Computed values

Compound  Case  Functional  Remark  Lower limit of the decadic logarithm of the H-terminated Si(110)/SiO2 uptake rate ratio at 150 °C  Lower limit of the decadic logarithm of the H-terminated Si(110)/SiO2 uptake rate ratio at 250 °C  Lower limit of the decadic logarithm of the H-terminated Si(110)/SiO2 uptake rate ratio at 350 °C  Upper limit of log₁₀ of R(H:Si(110))/R(SiO2) at T = 150 °C  Upper limit of log₁₀ of R(H:Si(110))/R(SiO2) at T = 250 °C  Upper limit of log₁₀ of R(H:Si(110))/R(SiO2) at T = 350 °C
H:Si(110) with one H per top Si atom vs a-SiO2 (4.1 OH nm⁻²)  initial uptake of RuO4 with no inhibitor, gas-phase precursor at a pressure of 10 Pa  transition-state theory on HSE06-D3(BJ)//r²SCAN+rVV10 (no better than guessing on published processes)  r2SCAN+rVV10 missed its lab check on sticking probabilities; first steps on ideal surfaces, not a film's selectivity; one patch of a glass that a learned potential made; the limits are for a further step that takes 1 s or no time; the slab has a lower form; this approach missed its lab check on selectivity; uptake on H-terminated Si(110) may be too low  12.0  10.0  8.6  23.7  21.7  20.3